First-principles data

1. α-Al2O3, oxygen divacancy (V_O–V_O), spin magnetic moments of 0 and 1 μB in charge states 0 and -1, respectively: HISS (remark: such barriers missed their lab check, and real ones can be far lower) classical electron trapping barrier from configuration-coordinate potential energy curves, defect charge 0 before capture 0.05 eV, non-radiative electron-capture barrier by Marcus theory, starting from charge state 0 0.02 eV